With transition-state theory on HSE06-D3(BJ)//r2SCAN+rVV10, we obtain for the reaction Mo(CO)6 → Mo(CO)5* + CO at a full inhibitor layer of methanesulfonic acid (bound by MeSO3H + OH* → CH3SO3* + H2O; 3.4 per nm²), less one molecule per cell, on amorphous SiO2 with 4.1 OH per nm² (1.45 nm² cell, gas at 10 Pa) (remark: not checked against measurements; one patch of a glass that a learned potential made; the slab has a lower form; with estimated vibrations) a log10 of net reaction events per site per second at 150 °C, disregarding competing reactions of -6.8, a log10 of net reaction events per site per second at 250 °C, disregarding competing reactions of -5.3 and a log10 of net reaction events per site per second at 350 °C, disregarding competing reactions of -4.3.